DFT-PBEsol gives the V-Ru compound VRu$_{2}$ (Immm) a calculated energy gap of 0.00 eV.